When Si-vacancy-assisted migration of Si-site Ga in 4H-SiC (path: the lowest for long-range travel within one plane, charge -1) is calculated with r2SCAN (remark: the pair may not be bound; not checked against measurements), the migration energy barrier is 4.81 eV. When H_i migration in diamond-cubic Ge (path: the lowest for long-range travel, charge +1) is calculated with PBEsol, the migration energy barrier is 0.45 eV. We ran HSE06 on Ti migration by the vacancy mechanism in rutile SnO2 in P42/mnm (path: the lowest for long-range travel along one line, on Sn's site, paired with a vacancy of Sn, charge -4) (remark: not checked against measurements) and found that its migration energy barrier is 3.37 eV, its ΔV_m (> 0 if the migration barrier rises under compression) is 1.7 Å3, its ∂E_m/∂ε_biax in the (001) plane, tensile strain positive is -77 meV/%, its min. dE_m/dε over orientations (uniaxial stress ∥ [100], tensile ε > 0) is -91 meV/% and its maximum strain derivative of the migration barrier over orientations, uniaxial stress along [100] (tensile strain positive) is 59 meV/%. We ran PBEsol on diffusion of the interstitial Cu along the Σ13 (510)[001] symmetric tilt grain boundary in rock-salt TiN (remark: not checked against measurements) and found that its energy barrier to migration along [001] is 0.58 eV. We ran RPBE on the Zr vacancy on Si-terminated C49 ZrSi2(130) (ideal cut, lowest-energy termination) (remark: the same calculation in r2SCAN missed its lab check on pure metals' adatoms; its lowest form is Si vacancy plus Zr vacancy plus Si adatom; a lower path may exist; a lower form of the defect may exist; this ideal face wouldn't be stable in equilibrium) and found that its migration energy barrier in the [001] direction is 2.45 eV, its activation energy for diffusion along [001] (formation + migration), stoichiometric crystal at 300 °C is 2.77 eV and its E_m along [001] (from the lowest metastable state on the path) is 2.34 eV. We ran PBEsol on diffusion of the Ni self-interstitial along the Σ9 (221)[1-10] symmetric tilt grain boundary in CsCl-type NiAl (remark: not checked against measurements; a path might leave an antisite behind) and found that its energy barrier to migration along [1-10] is 1.58 eV. When diffusion of the W self-interstitial along the (112)[1-10] symmetric tilt grain boundary in C11b WSi2 is calculated with PBEsol (remark: not checked against measurements; a path might leave an antisite behind), the energy barrier to migration along [1-10] is 2.26 eV. We ran optB86b-vdW on r²SCAN geometries on Co diffusion by exchange with a vacancy in Ti2AlN in P6_3/mmc (replacing aluminum, with an aluminum-site vacancy as its partner) (remark: not checked against measurements; activation energies built on it missed their lab check) and found that its activation energy for migration within the (001) plane is 0.78 eV and its E_saddle,max (solute hops) − E_min (solute–vacancy pair) is 0.60 eV.